Calculated properties

Crystal  Space group  Case  Method  Remark  Result
bromine-doped SnO₂ (P42/mnm) with [Br_O] = 5.7×10²⁰ cm⁻³ (1.04% of that sublattice)  -  neutral dopants in a periodic supercell, undoped r2SCAN lattice parameters, C_2v site symmetry, without SOC  TASK on r2SCAN geometries  not checked against measurements; another form is close in energy, and other methods may prefer it  electron–dopant coupling strength (RMS matrix element × cell volume, Δk = 0.57 Å⁻¹, 1.07 eV from the CB edge) 100 eV Å³
zinc-blende AlAs  -  oxygen-carbon pair (O(As)–C(As)), charge 0, Cs symmetry, local vibrational mode: the 11th highest of 12 found about its light atoms, in a phonon gap  r²SCAN  its lab check passed, but had no case like this; further local modes may be missing  harmonic wavenumber shift Δν on substituting ¹⁸O for ¹⁶O at the defect's oxygen site -1.8 cm^-1
wurtzite GaN with Zn on 8.33% of the cation sites and Ti on 8.33% of the cation sites  -  (0001) film at +2% biaxial strain, one quasi-random Ga40Zn4Ti4N48 cell, uniform polarization reversal through the layered hexagonal structure  PBEsol  not checked against measurements  ferroelectric switching barrier 350.5 meV per formula unit; reaction energy of polarization switching, E_final − E_initial, without dopant rearrangement 0.6 meV per formula unit; half of the polarisation reversal 2P_s along the c-axis 123.9 μC/cm²
In-Ga-Zn oxide (amorphous, 2:3:1 metal atomic ratio)  -  O atom (bonded to 1 In and 2 Ga; 3.31 Å from the defect) (the higher in coupling of 2 such) at interstitial H (charge -1; as a hydroxyl; nearest metals Ga at 2.4 Å, Ga at 2.5 Å, In at 2.6 Å, Ga at 2.8 Å and In at 3.2 Å)  LAK on r2SCAN geometries  such values missed their lab check; a learned potential made the glass; the structure isn't a minimum in HSE06; metals trap two of the electrons, and in HSE06 such forms are almost never as stable as charge +1  ¹⁷O quadrupole coupling C_Q (eQV_zz/h) 6.17 MHz
4H-SiC  P6₃mc  scandium atom occupying a carbon lattice site, Sc_C(h) in 4H, charge state +3, 2 unpaired e⁻, off-center, interstitial–vacancy-pair-like, phonon scattering by free carriers omitted, N = 1×10^20 cm^-3  r2SCAN + T-matrix and Boltzmann transport  this method missed its lab check on dopants that give free carriers; leaves out scattering by the defect's spin or reorientation  average phonon-defect scattering rate at 2 THz due to the mass difference only 0.10 ns⁻¹; average phonon-defect scattering rate at 3 THz due to the mass difference only 0.59 ns⁻¹; average phonon-defect scattering rate at 4 THz due to the mass difference only 2.3 ns⁻¹; average phonon-defect scattering rate at 6 THz due to the mass difference only 22 ns⁻¹; average phonon-defect scattering rate at 8 THz due to the mass difference only 95 ns⁻¹; average phonon-defect scattering rate at 12 THz due to the mass difference only 36 ns⁻¹
gaseous Rh(allyl)3  -  name: tris(allyl)rhodium  binary-encounter-Bethe (BEB) theory on G0W0 levels//ωB97X-D3(BJ)  not checked against measurements  electron-impact ionization rate constant (Maxwellian EEDF, T_e = 2 eV) 1.8e-15 m³/s; electron-impact ionization rate constant (Maxwellian EEDF, T_e = 3 eV) 1.1e-14 m³/s; electron-impact ionization rate constant (Maxwellian EEDF, T_e = 5 eV) 5.7e-14 m³/s; electron-impact ionization rate constant (Maxwellian EEDF, T_e = 10 eV) 2.6e-13 m³/s
a single In adatom at an A step (with a square microfacet) of Re(0001)  -  -  r2SCAN+rVV10  -  distance to the nearest Re atom at the step's foot 2.87 Å; Bader charge at the foot of the step 0.24 e; magnitude of the Hirshfeld spin moment at the step's foot 0.00 μ_B
amorphous ternary oxide containing indium and zinc in a mole ratio of 2 to 1  -  O atom (neighbours In at 2.09 Å (which has 5 O), In at 2.16 Å (5 O), In at 2.23 Å (5 O), In at 2.25 Å (6 O); 2.48 Å from the defect) at an O vacancy holding one H (charge +1; as H on metal; the missing O was bonded to 3 In and 1 Zn; nearest metals Zn at 2.0 Å, In at 2.1 Å, In at 2.2 Å, In at 2.8 Å and In at 3.5 Å)  LAK ΔSCF on r2SCAN geometries  not checked against measurements; a learned potential made the glass; without the cell's charged background, about 0.2 eV higher per unit of positive charge  O 1s core-level binding energy shift relative to the O average in the defect-free film 0.59 eV
otherwise H-saturated Si(001)(2×1) containing rebonded SB steps  -  reaction CH3* + H* → CH4(g) (recombinative desorption) at the two atoms of the upper terrace's last dimer (Si-CH3 and Si-H), 4.73 nm² surface cell  transition-state theory on HSE06-D3(BJ)//r2SCAN+rVV10 with a CCSD(T) cluster correction  r2SCAN+rVV10 missed its lab check on barriers; a bare dimer is flat rather than buckled in some state  log10 of the rate constant in s⁻¹ at 400 °C -9.3; log10 of the rate constant in s⁻¹ at 600 °C -4.1; log10 of the rate constant in s⁻¹ at 800 °C -0.8; log10 of the rate constant in s⁻¹ at 1000 °C 1.4
zinc-blende AlP  F-43m  strontium atom occupying an aluminum lattice site  r2SCAN with HSE06 band edges + a polaron self-interaction correction  may be too deep; this method missed its lab check  acceptor level (1-/0) above E_v 1.07 eV; acceptor level (1-/0) below E_c 1.21 eV
vapor-phase SiCl₂ insertion into a bond of Nb(CH₃)₃Cl₂ producing Nb(SiCl₃)(CH₃)₃Cl  -  -  collision-limit rate theory on PBE0-D3(BJ)//ωB97X-D3(BJ)  the same calculation in ωB97M-V missed its lab check on rates; no saddle was found, and the real rate may be far lower; may be far slower at low pressure  log10 of an upper bound on the high-pressure-limit rate coefficient in cm³ molecule⁻¹ s⁻¹ at 100 °C -9.6; log10 of an upper bound on the high-pressure-limit rate coefficient in cm³ molecule⁻¹ s⁻¹ at 200 °C -9.5; log10 of an upper bound on the high-pressure-limit rate coefficient in cm³ molecule⁻¹ s⁻¹ at 300 °C -9.5; log10 of an upper bound on the high-pressure-limit rate coefficient in cm³ molecule⁻¹ s⁻¹ at 400 °C -9.4
hexagonal La₂O₃  P-3m1  vacancy-yttrium pair (Va(O)–Y(La)), charge -1, spin 1/2, on the O site with 6 La at a mean 2.73 Å, about C1 symmetry, nucleus: La with 7 O at 2.31 to 2.76 Å, 3.96 Å from the atom with the most spin  r2SCAN on HSE06 geometries  this charge is never the stable one; the defect's images may have set the spin's place; the isotropic part lacks core polarization  isotropic HFCC for lanthanum-139 14.2 MHz; anisotropic ¹³⁹La hyperfine coupling constant b (A∥ = a + 2b) 0.21 MHz
solid Al3(C5Me5)3H6  -  molecular crystal, space group No. 33, 4 formula units per primitive cell  rev-vdW-DF2  -  density ρ 1.109 g cm⁻³; shortest lattice parameter 10.227 Å; middle lattice constant 15.069 Å; largest lattice constant 19.150 Å
HfSi2  Cmcm  free-standing 1.18 nm thick (110) film, 20 atomic layers, both faces Si-terminated and cut 0.38 Å above the next Si layer  r²SCAN  -  density of states at the Fermi level 0.274 states/(eV atom)
baddeleyite-type HfO₂  -  rhodium atom occupying a hafnium lattice site, charge +2, spin 3/2, about C1 symmetry, nucleus: O with 1 Rh at 2.13 Å and 3 Hf at 2.20 to 2.45 Å, 2.13 Å from the atom with the most spin  HSE06  a lower, rearranged state exists  ¹⁷O hyperfine coupling (A_xx + A_yy + A_zz)/3 -4.78 MHz; anisotropic ¹⁷O hyperfine coupling constant b (A∥ = a + 2b) -2.28 MHz; ¹⁷O quadrupole coupling constant -4.44 MHz; quadrupolar asymmetry parameter η_Q 0.32; N↑ − N↓ in the atom's Voronoi cell 0.065 electrons; s-projected spin magnetization within the atom's PAW sphere 0.002 electrons
amorphous-phase MgSiO₃  -  reaction Si-O + HBr → Si-Br + H-O of one molecule with one Si-O bond, one scissile bond (1.64 Å, chosen for a low TS), attacked Si center bound to 4 O, leaving-group O to 1 Si and 2 Mg at 116° and 134° to the scissile bond  r2SCAN+rVV10  barely checked against measurements; a learned potential made the glass; other bonds change too; probably about 0.2 eV too low, to judge by coupled cluster on molecules; the search is unsure in glasses with a metal; the highest of 2 saddles; includes the molecule's move from another atom, where it may react more easily; next to no barrier is left with zero-point energy; a higher saddle may lie on the way  activation barrier ΔE‡ referenced to the molecule's most stable precursor state at the bond 0.04 eV
perovskite SrTiO3 with 1 Ba for Sr and 1 Hf for Ti in 8 formula units  -  one quasi-random cell, stress-free, space group R3  r2SCAN+rVV10  not checked against measurements  O-projected weight of the valence band edge 0.98; normalised weight w_Ti at the conduction band edge 0.91; normalised weight w_O at the conduction band edge 0.06
Ti  P63/mmc  Pd on Ti's site  RPBE on r2SCAN geometries  not checked against measurements  solution energy of Pd relative to bulk Pd -0.83 eV
amorphous Al₂O₃ on an amorphous In₃GaZn₂O₈ substrate  -  Al atom (bonded to 5 O at 1.85 to 1.91 Å; 2.4 Å from the defect's centre; 0.7 Å into the amorphous Al2O3 from the interface) at an O vacancy (charge +2; 0.4 Å into the amorphous Al2O3 from the interface) in a stack  r2SCAN ΔSCF on HSE06 geometries  atoms' shifts narrowly missed their lab check; one small model of the interface; includes a wider rearrangement of the stack; the frozen core made Al's shifts 12% off in test molecules  Al 2p chemical shift relative to the same atom in the absence of the defect 0.51 eV
gaseous V(SiH3)Cl3  -  name: trichloro(silyl)vanadium  G0W0@ωB97X-D3(BJ)//ωB97X-D3(BJ)  not checked against measurements  binding energy of the occupied level numbered 1 from the HOMO, degenerate sets counted once 9.4 eV; binding energy of the occupied level numbered 2 from the HOMO, degenerate sets counted once 9.9 eV; binding energy of the occupied level numbered 3 from the HOMO, degenerate sets counted once 10.1 eV; binding energy of the occupied level numbered 4 from the HOMO, degenerate sets counted once 11.7 eV; binding energy of the occupied level numbered 5 from the HOMO, degenerate sets counted once 12.2 eV; binding energy of the occupied level numbered 6 from the HOMO, degenerate sets counted once 12.4 eV
SiHI₂N(CH₃)₂ + HI → SiI₃N(CH₃)₂ + H₂ (gas-phase protonolysis)  -  -  transition-state theory with Eckart tunneling on ωB97M-V//ωB97X-D3(BJ)  this method missed its lab check on rates  base-10 logarithm of the high-pressure-limit probability of reaction per collision at 100 °C -25.7; base-10 logarithm of the high-pressure-limit probability of reaction per collision at 200 °C -21.2; base-10 logarithm of the high-pressure-limit probability of reaction per collision at 300 °C -18.3; base-10 logarithm of the high-pressure-limit probability of reaction per collision at 400 °C -16.2
clean GaSb(110)  -  etch step *Ga + *SbH2 + HBr(g) → *Ga-Br + SbH3(g) (HBr turning SbH2 into SbH3; once the site has reacted with 2 HBr), 1.58 nm² surface cell  HSE06-D3(BJ)//r2SCAN+rVV10  not checked against measurements; a better way to the gas may need less; a higher saddle may lie on the way; the barrier may be largely the molecule's release from another site; the saddle covers only a later part of the step  overall activation energy (maximum energy rise from any state to any later state, desorption included) 1.50 eV
WHCl₅ + H₂ → WH₂Cl₄ + HCl (gas-phase protonolysis)  -  -  ωB97X-D3(BJ)  -  internuclear separation of the reacting W–Cl bond in the first reactant 2.28 Å; Mayer bond order in reactant 1 of the W–Cl bond involved in the reaction 1.12; net charge on the W atom in reactant 1 by Hirshfeld partitioning 0.53 e; hydrogen-hydrogen internuclear separation in the reacting bond of the second reactant 0.76 Å; bond order (Mayer) of the second reactant's H-H bond involved in the reaction 1.00
reaction Ru(acac)2(CO)2* + O* → Ru(CH3C(O)CHC(CH2)O)(acac)(CO)2* + OH* on Ru(10-15) precovered with 5.9 O per nm²  -  1.69 nm² cell, acac: acetylacetonate  harmonic transition-state theory on r2SCAN+rVV10//rev-vdW-DF2  the same calculation in rev-vdW-DF2 missed its lab check on clean surfaces' barriers; the layer rearranges into a higher form than its reference, and a lower one may exist; the search may have missed a lower arrangement of the layer; may be too fast, as any rise to the separated fragments isn't counted  log10 of the site-normalized forward rate constant in s⁻¹ at unit coverages, 200 °C -2.2; log10 of the site-normalized forward rate constant in s⁻¹ at unit coverages, 300 °C 0.4; log10 of the site-normalized forward rate constant in s⁻¹ at unit coverages, 400 °C 2.3